## tetragonal Al1 In3 in P4/mmm, tetragonal
r2SCAN results
aluminum electric field gradient (Vzz): 0.16 ×10²¹ V/m²
(Vxx − Vyy)/Vzz at the Al site: 0.00
size of the Al NMR quadrupolar coupling CQ: 0.581 MHz
highest-frequency Al NQR line: 0.174 MHz